First-principles data

At the HSE level, the complex formed by a Ca atom occupying an Al lattice site and a Zr atom occupying an Al lattice site in α-Al$_{2}$O$_{3}$ [No. 167] (charge +2, spin 1, about C1 symmetry, nucleus: O with 3 Al at 1.86 to 1.93 Å, 1 Ca at 2.14 Å and 1 O at 2.14 Å, 2.14 Å from the atom with the most spin) shows an oxygen-17 hyperfine interaction tensor eigenvalue closest to zero of 0.58 MHz, a ¹⁷O principal hyperfine coupling constant (middle by magnitude) of 0.77 MHz, a ¹⁷O principal hyperfine coupling constant (largest in magnitude) of -102 MHz and an A$_{iso}$^core(¹⁷O) of 28.4 MHz.
According to HSE, the complex formed by a Ba atom occupying a Hf lattice site and a W atom occupying a Hf lattice site in m-HfO$_{2}$ (charge -1, spin 1/2, about C1 symmetry, nucleus: O with 1 W at 1.92 Å and 2 Hf at 2.09 to 2.19 Å, 1.92 Å from the atom with the most spin) has an oxygen-17 hyperfine interaction tensor eigenvalue closest to zero of 5.77 MHz, a ¹⁷O principal hyperfine coupling constant (middle by magnitude) of 6.46 MHz, a ¹⁷O principal hyperfine coupling constant (largest in magnitude) of -22.4 MHz and an A$_{iso}$^core(¹⁷O) of 5.29 MHz.
At the HSE level, the complex formed by a C atom occupying an O lattice site and a Cl atom occupying an O lattice site in monoclinic ZrO$_{2}$ [No. 14] (charge 0, spin 1/2, on the O site with 4 Zr at a mean 2.21 Å and the O site with 3 Zr at a mean 2.09 Å, about C1 symmetry, nucleus: O with 3 Zr at 2.04 to 2.18 Å, 4.27 Å from the atom with the most spin) (remark: this charge is never the stable one) shows an oxygen-17 hyperfine interaction tensor eigenvalue closest to zero of -2.27 MHz, a ¹⁷O principal hyperfine coupling constant (middle by magnitude) of -2.33 MHz, a ¹⁷O principal hyperfine coupling constant (largest in magnitude) of -8.94 MHz and an A$_{iso}$^core(¹⁷O) of 1.70 MHz.
At the HSE level, a N interstitial defect in wurtzite ZnO [No. 186] (charge 0, spin 1/2, about Cs symmetry, nucleus: O with 4 Zn at 1.96 to 1.97 Å, 3.21 Å from the atom with the most spin, mean of 2 alike) shows an oxygen-17 hyperfine interaction tensor eigenvalue closest to zero of -1.26 MHz, a ¹⁷O principal hyperfine coupling constant (middle by magnitude) of -1.42 MHz, a ¹⁷O principal hyperfine coupling constant (largest in magnitude) of -4.06 MHz and an A$_{iso}$^core(¹⁷O) of 0.51 MHz.
At the HSE level, Al on Y's site next to interstitial H in cubic Y2O3 [Ia-3] (charge +2, spin 1/2, on the Y site with 6 O at a mean 2.28 Å, about C1 symmetry, nucleus: O with 1 Al at 1.82 Å and 3 Y at 2.37 to 2.60 Å, 2.83 Å from the atom with the most spin) shows an oxygen-17 hyperfine interaction tensor eigenvalue closest to zero of 1.34 MHz, a ¹⁷O principal hyperfine coupling constant (middle by magnitude) of 1.61 MHz, a ¹⁷O principal hyperfine coupling constant (largest in magnitude) of -25.2 MHz and an A$_{iso}$^core(¹⁷O) of 7.37 MHz.
According to HSE, the complex formed by a Be atom occupying a Ga lattice site and a Ge atom occupying a Ga lattice site in β-Ga$_{2}$O$_{3}$ [No. 12] (charge +1, spin 1/2, on the Ga site with 4 O at a mean 1.84 Å and the Ga site with 4 O at a mean 1.84 Å, about C1 symmetry, nucleus: O with 1 Be at 1.90 Å and 2 Ga at 2.09 to 2.12 Å, with the most spin) has an oxygen-17 hyperfine interaction tensor eigenvalue closest to zero of 80.1 MHz, a ¹⁷O principal hyperfine coupling constant (middle by magnitude) of 81.1 MHz, a ¹⁷O principal hyperfine coupling constant (largest in magnitude) of -320 MHz and an A$_{iso}$^core(¹⁷O) of 115 MHz.